Calculated properties

With HSE, we obtain for the lanthanum indium oxide LaInO (space group Cmcm, no. 63) a formation enthalpy of -2.11 eV per atom.

Calculations on the magnesium nickel oxide MgNi4O8 (space group R-3m, no. 166) with HSE06, on the structure from r²SCAN+U, of the electrons alone, at long wavelengths yield a linear birefringence of 1.106 and a refractive index n of 2.570.

Calculations on Sb2Se (space group P-3m1, no. 164) with r²SCAN+D4 yield a magnetic moment per atom of 0.00 μB per atom.

With r²SCAN, we obtain for the (101) face of hafnium iridium germanide HfIrGe (space group Pnma, no. 62) a surface formation energy of 1.92 J/m2.

With r²SCAN, we obtain for the (01-12) face of strontium gold germanide Sr2Au6Ge3 (space group R-3c, no. 167) a surface formation energy of 0.50 J/m2.

With r²SCAN, we obtain for the barium tin niobium oxide Ba6SnNb4O18 (space group R-3m, no. 166) a compression modulus of 127 GPa.

With HSE, we obtain for AsLaP4 (space group P21/m, no. 11) (temperature: 300) a κ_L,c (300 K, BTE, HSE06) of 5.29 W m⁻¹ K⁻¹.

Calculations on the (10-12) surface of ScHf2N3 (space group P-3m1) with r²SCAN+rVV10 yield a work function Φ of 2.02 eV.

Calculations on intermetallic TiW (space group Fd-3m, no. 227) with r²SCAN yield a magnetic moment per atom of 0.42 μB per atom.

Calculations on Cu3PS4 (copper thiophosphate) (space group Pmn21, no. 31) with r²SCAN yield a shear modulus μ of 39 GPa and an E-modulus of 102 GPa.

Calculations on the aluminum selenide Al2Se5 (space group C2/m, no. 12) with rev-vdW-DF2 yield a V/N of 24.8 Å³ per atom.

With vdW-DF-cx, we obtain for the strontium tin phosphide SrSn2P2 (space group R-3m, no. 166) a V/N of 25.6 Å³ per atom.